DFT results

Q: What does rev-vdW-DF2//r²SCAN+rVV10 give for the reaction Hf* + 4 F* + 3 H(Me2amd)(g) → Hf vacancy + HfF(Me2amd)3(g) + 3 HF(g) (Me2amd = N,N'-dimethylacetamidinate) at a top Hf atom (originally bonded to 6 F) on amorphous HfF4 (1.39 nm² cell) (remark: r2SCAN+rVV10 missed its lab check on which materials etch; one site of one small amorphous model)?
A: The overall reaction energy per atom removed is 3.54 eV.